Simulation summary

Q: What does transition-state theory on rev-vdW-DF2//r2SCAN+rVV10 give for the etch step (*O)2SiF2 + CF3(g) → (*O)SiF2(CF3) + *O• (CF3• breaking the Si-O back bond, from the Si side) on amorphous SiO2 with 4.1 F per nm² (at a site with one Si that starts bonded to F at 1.56, F at 1.58, O at 1.60 and O at 1.61 Å, whose 1.61 Å bond breaks, 1.45 nm² cell) (remark: r2SCAN+rVV10 missed its lab check on barriers; a lower path may exist; one patch of a glass that a learned potential made; one site of one small amorphous model; semilocal DFT tends to lower or remove radicals' barriers; the surface is metastable, as it has a lower form)?
A: The log10 of the reaction rate per free site in s⁻¹ from the gas phase at 1 Torr and 25 °C is -38.9, the log10 of the reaction rate per free site in s⁻¹ from the gas phase at 1 Torr and 250 °C is -21.5, the log10 of the reaction rate per free site in s⁻¹ from the gas phase at 1 Torr and 600 °C is -12.0 and the log10 of the rate constant in s⁻¹ for passage from the adsorbed state through the TS at 25 °C is -29.5.